Calculated properties

rhombohedral Zr2WOs3 (No. 166), (20-25)-oriented surface / r²SCAN / WF: 3.8 eV
triclinic Ti4N5 (No. 2), (0 0 1)-oriented surface / r²SCAN / WF: 3.8 eV
LaY2B6 (R-3m), (01-12) surface / r²SCAN / WF: 2.8 eV
MgRhSb (F-43m), (110) surface / r²SCAN+rVV10 / WF: 4.2 eV
cubic NiCd4 (No. 229), (2 1 1)-oriented surface, no spin / r²SCAN / WF: 4.1 eV
pyrochlore Tl2Pt2O7, (1 1 0)-oriented surface / r²SCAN / WF: 4.8 eV
hexagonal CrRu3 (No. 194), (10-10)-oriented surface / r²SCAN / WF: 4.5 eV
orthorhombic MgPtSi (No. 62), (1 0 1)-oriented surface / r²SCAN / WF: 3.8 eV